HfCu4Zn (space group #216), -0.5% axial strain in the [110] direction / PET-OMat-S (machine-learned potential) / elastic strain energy 0.177 meV per atom / axial stress under uniaxial loading (tensile positive) -0.823 GPa
Co2Sn3 (space group #116), ε_biax = +2% in the (001) plane, all other strains zero / MACE-MPA-0 (machine-learned potential) / elastic strain energy 10.88 meV per atom / average in-plane stress (tensile positive) 4.554 GPa
ilmenite zinc metastannate, -1% axial strain in the [0001] direction / rigid-ion Morse (force field) / elastic strain energy 0.711 meV per atom / axial stress under uniaxial loading (tensile positive) -2.034 GPa
Sc2HfZr2Co2 (space group #1), +1% axial strain in the [100] direction / DFT-PBEsol / elastic strain energy 0.579 meV per atom / axial stress under uniaxial loading (tensile positive) 0.914 GPa
OI-hafnium oxide, -1% axial strain in the [100] direction / PET-OMAD-S (machine-learned potential) / elastic strain energy 1.081 meV per atom / axial stress under uniaxial loading (tensile positive) -3.173 GPa
dhcp Al (space group P63/mmc), +2.25% biaxial strain in the (0001) plane, other dimensions held / PET-MAD-S 1.6 (machine-learned potential) / elastic strain energy 9.791 meV per atom / average in-plane stress (tensile positive) 4.117 GPa
Hg4ZnSeTe4 (space group #119), -1% (001) biaxial strain / PET-OMAD-S (machine-learned potential) / elastic strain energy 0.743 meV per atom / average in-plane stress (tensile positive) -0.372 GPa
In6P4AsSb (space group #156), -3% (0001) biaxial strain / rMS-RPBEl / elastic strain energy 20.03 meV per atom / average in-plane stress (tensile positive) -3.864 GPa